Simulation summary

1. titanium diboride (P6/mmm), vacancy-assisted Bi migration, substitutional on the Ti site, paired with V_Ti: DFT-r2SCAN (remark: not checked against measurements; an upper bound; activation energies built on it missed their lab check) activation energy for migration within the (001) plane 5.58 eV, upper bound on the migration barrier for three-dimensional diffusion 8.79 eV, highest saddle-point energy for solute jumps, relative to the most stable solute–vacancy pair 0.89 eV
2. cubic boron monoarsenide (F-43m), P interstitial migration, path: the lowest for long-range travel, charge +1: DFT-PBEsol (remark: not checked against measurements) migration barrier 1.09 eV
3. tantalum(III) nitride (P-6m2), vacancy-assisted Sb migration, substitutional on the N site, paired with V_N: PBEsol on r²SCAN geometries (remark: not checked against measurements; a structure wasn't relaxed in its final electronic state; activation energies built on it missed their lab check) activation energy for migration within the (001) plane 4.47 eV, upper bound on the migration barrier for three-dimensional diffusion 6.36 eV, highest saddle-point energy for solute jumps, relative to the most stable solute–vacancy pair 4.47 eV
4. diffusion of the pair of substitutional Al and a vacancy on Si sites along the Σ5 (310)[001] symmetric tilt grain boundary in fluorite CoSi2: RPBE (remark: not checked against measurements; a lower path may exist) energy barrier to migration along [001] 1.97 eV, energy barrier to migration along [1-30] 2.10 eV, lowest activation energy for migration along the boundary minus that in the bulk 0.22 eV, migration barrier in the easiest direction minus the bulk's, plus the segregation energy -1.42 eV
5. diffusion of the pair of substitutional Al and a vacancy on Si sites along the (131) twin boundary in C54 TiSi2, with a the shortest axis and c the longest: DFT-PBEsol (remark: not checked against measurements) energy barrier to migration along [10-1] 1.24 eV, activation energy for in-plane migration normal to [10-1] 1.81 eV, lowest activation energy for migration along the boundary minus that in the bulk 0.44 eV, migration barrier in the easiest direction minus the bulk's, plus the segregation energy -1.00 eV
6. diffusion of the interstitial H in bulk Pnma NiSi: r²SCAN+rVV10 (remark: the same calculation in r2SCAN missed its lab check) migration energy 0.28 eV
7. trimolybdenum silicide (Pm-3n), Mn interstitial migration: DFT-r2SCAN (remark: not checked against measurements) barrier to long-range 3D migration 0.95 eV, solution energy at the highest saddle point, relative to bulk Mn 6.46 eV
8. zinc-blende gallium monophosphide (F-43m), vanadium interstitial migration, path: the lowest for long-range travel, charge 0: DFT-r2SCAN (remark: not checked against measurements) migration barrier 0.89 eV, volume of migration, defined as +∂E_m/∂p 8.9 Å^3, dE_m/dε for in-plane biaxial strain, (001) plane (ε > 0 in tension) -56 meV/%, minimum strain derivative of the migration barrier over orientations, uniaxial stress along [110] (tensile strain positive) -44 meV/%, largest (most positive) strain coefficient of the migration energy among orientations, under uniaxial tension along [110] -11 meV/%
9. diffusion of the O interstitial or interstitialcy along the Σ11 (113)[1-10] symmetric tilt grain boundary in rock-salt TiN: DFT-PBEsol (remark: not checked against measurements) energy barrier to migration along [1-10] 1.36 eV, energy barrier to migration along [33-2] 2.79 eV, lowest activation energy for migration along the boundary minus that in the bulk 0.52 eV, migration barrier in the easiest direction minus the bulk's, plus the segregation energy -5.59 eV
10. alpha-elemental tantalum, vacancy-mediated vanadium diffusion on the Ta sublattice, path: the lowest for long-range travel: RPBE migration barrier 0.90 eV
11. diffusion of the interstitial N along the coincidence interface of RuAl(110) with Ta-terminated WC-type TaN(0001), coincidence-site match of 6:10 surface cells, θ = 24.7°, TaN strain 1.6%, -0.5%: DFT-PBEsol (remark: the same calculation in r2SCAN missed its lab check; an idealized interface) energy barrier to migration along [001] 1.77 eV, energy barrier to migration along [1-10] 1.77 eV, lowest activation energy for migration along the boundary minus that in the bulk -0.03 eV, migration barrier in the easiest direction minus the bulk's, plus the segregation energy -1.66 eV
12. Pt (Fm-3m), Ni migration by the vacancy mechanism, path: the lowest for long-range travel, on Pt's site, paired with a vacancy of Pt: DFT-PBEsol migration barrier 1.25 eV